{"formula": "amorphous indium gallium oxide with an atomic In:Ga ratio of 1:5", "case": "O atom (bonded to 3 Ga at 1.86 to 1.88 Å) (the 3rd highest in coupling of 3 such), defect-free, quenched sample 4", "xc": "r2SCAN with semicore states", "remark": "such values missed their lab check; a learned potential made the glass", "¹⁷O QCC (C_Q) [MHz]": 5.41}
{"formula": "amorphous gallium zinc oxide with an atomic Ga:Zn ratio of 2:1", "case": "O atom (bonded to 2 Ga and 1 Zn at 1.85 to 1.94 Å), defect-free, quenched sample 3", "xc": "r2SCAN with semicore states", "remark": "such values missed their lab check; a learned potential made the glass", "¹⁷O QCC (C_Q) [MHz]": 5.67}